compound	space group	system	functional	remark	result	expt.
NaZn$_{2}$AlTe$_{4}$	#121	-	optPBE-vdW	-	θ$_{D}$ from the mean sound velocity 171.4 K	-
zinc-blende GaN	#216	at 12 GPa	mBJ	-	calculated lowest direct band-gap energy E$_{dir}$ 3.188 eV	GaN (zincblende, F-43m) at ambient pressure: band gap 3.3 eV (0 K, direct)
TiSi$_{3}$C$_{4}$	#115	-	GLLB-SC	-	calculated E$_{gap}$ 2.01 eV	-
CaScSeS	#160	-	r2SCAN	without LO-TO splitting	highest phonon wavenumber at q = 0 (without LO–TO splitting) 294 cm^-1	-
CaIrRuGe2	I-4m2	-	PET-OMat-S (machine-learned potential)	without LO-TO splitting	highest phonon wavenumber at q = 0 (without LO–TO splitting) 266 cm^-1	-
GeSc$_{2}$Se$_{4}$	#160	-	rVV10	-	enthalpy of formation -1.23 eV atom⁻¹	-
LaPt$_{3}$Ga$_{4}$	#123	-	PBEsol	-	enthalpy of formation -0.80 eV atom⁻¹	-
B1 BaTe	-	(110) plane strained biaxially by +3%	HSE06@PBE	-	calculated E$_{gap}$ 2.12 eV	-
2H-WS$_{2}$	#194	under +1.12% shear between [11-20] and [0001]	HSE06+D3	-	calculated E$_{gap}$ 1.67 eV	WS2 (P63/mmc): band gap 1.3 eV (single crystal, p-type)
ordered Mg$_{0.5}$Zn$_{0.5}$Zr	#123	-	WC	-	average DOS within approximately ±0.2 eV of the Fermi level 0.910 states/eV per atom	-
ordered Mg$_{0.5}$Cd$_{0.5}$Se	#115	in the MgCdS$_{2}$ lattice	WC+SOC	-	calculated E$_{gap}$ 1.61 eV	-
GeSe$_{2}$O$_{6}$	#14	(100) plane strained biaxially by +0.5%	r2SCAN	-	lowest optical-branch frequency at the BZ center (negative for an imaginary mode) 77.65 cm^-1; ⟨ε$_{∞}$⟩ 3.313; long-wavelength index of refraction (isotropic average) 1.820	-